non-crystalline SiCN hydrogenated to 39 at.% H (cell formula Si<sub>36</sub>N<sub>22</sub>C<sub>28</sub>H<sub>54</sub>), reaction Si-C + HCl → Si-Cl + H-C of one molecule with one Si-C bond, one representative bond, no molecule present yet, d(Si–C) = 1.87 Å, attacked Si bound to 1 N + 3 C, leaving C to 2 H + 2 Si, angles to the bond at C = 105°, 113°, 117° by r2SCAN+rVV10 (remark: the glass is a bond-switching model) → net Bader charge of the silicon atom under attack 2.86 e, partial charge (Bader) on the leaving C -1.46 e
vitreous Si<sub>2</sub>N<sub>2</sub>O, reaction Si-N + H2O → Si-OH + H-N of one molecule with one Si-N bond, at one 1.75 Å bond picked as typical, with the attacked Si bonded to 1 O and 3 N, and the leaving N to 3 Si at angles of 87° and 134° to the bond, with the molecule beside it, before it reacts by r2SCAN+rVV10 (remark: a learned potential made the glass; other bonds change too) → net Bader charge of the silicon atom under attack 3.13 e, partial charge (Bader) on the leaving N -2.26 e, Bader charge on the O atom of the molecule -1.46 e, Bader charge on the transferred H atom 0.61 e
hydrogenated amorphous silicon carbide (SiC:H) with 42% H (modelled as Si40C44H60), reaction Si-H + HF → Si-F + H2 of one molecule with one Si-H bond, at one 1.49 Å bond picked as typical, with the attacked Si bonded to 2 H and 2 C, and the leaving H to 1 Si, at the transition state by r2SCAN+rVV10 (remark: the glass is a bond-switching model) → net Bader charge of the silicon atom under attack 2.75 e, partial charge (Bader) on the leaving H -0.45 e, Bader charge on the F atom of the molecule -0.77 e, Bader charge on the transferred H atom 0.37 e
Si<sub>27</sub>C<sub>18</sub>O<sub>45</sub>H<sub>54</sub> model of organosilicate glass (SiCOH) with a methyl-to-silicon ratio of 2:3, reaction Si-O + HBr → Si-Br + H-O of one molecule with one Si-O bond, at the TS for a typical Si–O bond with length 1.62 Å and Si–O–Si angle 150°, attacked Si having 3 O and 1 C neighbors, leaving O having 2 Si by r2SCAN+rVV10 (remark: the glass is a bond-switching model) → net Bader charge of the silicon atom under attack 2.98 e, partial charge (Bader) on the leaving O -1.44 e, Bader charge on the Br atom of the molecule -0.68 e, Bader charge on the transferred H atom 0.64 e
vitreous SiO<sub>2</sub>, reaction Si-O + NH3 → Si-NH2 + H-O of one molecule with one Si-O bond, bare site, one Si–O bond (1.63 Å, Si–O–Si angle 143°) chosen for a low-lying TS, with 4 O around the Si to be attacked and 2 Si around the leaving O by r2SCAN+rVV10 (remark: a learned potential made the glass) → net Bader charge of the silicon atom under attack 3.27 e, partial charge (Bader) on the leaving O -1.62 e